orthorhombic Ce3CaSe4 (Cmmm) / HSE06 (remark: doubtful: it includes the strain energy of another functional's geometry) / formation energy: -2.4 eV per atom
monoclinic SnPt2GeO2 (Pc), 2 + 2 superlattice / r²SCAN / formation energy: -0.8 eV per atom
trigonal Ni3Fe3C2 (P321), 1 + 1 superlattice / SevenNet-l3i5 (machine-learned potential) / formation energy: 0.0 eV per atom
PtAuAg2 (R-3m), 1 + 1 superlattice / GGA-PBEsol / formation energy: 0.0 eV per atom
orthorhombic TiBr2I2 (Cmmm) / rev-vdW-DF2 / formation energy: -1.2 eV per atom
monoclinic Hf4Sc2AsP (C2/m), 2 + 2 superlattice / SevenNet-l3i5 (machine-learned potential) / formation energy: -0.7 eV per atom
gamma-MoC (P-6m2) / rSCAN / formation energy: -0.2 eV per atom; vs expt.: formation enthalpy = -8.4 kJ/mol (simple hexagonal, 298 K)
TaIr5 (Cmmm) / SevenNet-0 (machine-learned potential) / formation energy: -0.4 eV per atom
YGe2 (P6/mmm) / RPA@r2SCAN / formation energy: -0.5 eV per atom
tetragonal ScYN2 (P4/mmm), 1 + 1 superlattice / revTPSS / formation energy: -1.8 eV per atom
monoclinic CeKCsI5Br (Cm), 2 + 2 superlattice / r²SCAN / formation energy: -1.8 eV per atom
cubic Sn2Ir (Fm-3m) / LDA / formation energy: -0.3 eV per atom
cubic CuCo4Nb (F-43m) / SCAN (remark: doubtful: it includes the strain energy of another functional's geometry) / formation energy: 0.0 eV per atom
monoclinic RbCsC2N2 (Pm), 1 + 1 superlattice / GGA-PBEsol / formation energy: -0.2 eV per atom
rhombohedral Y2CSe (R3m) / GGA-PBEsol / formation energy: -1.2 eV per atom
α-silver gallium oxide (R-3m) / r2SCAN+D4 (remark: doubtful: it includes the strain energy of another functional's geometry) / formation energy: -1.5 eV per atom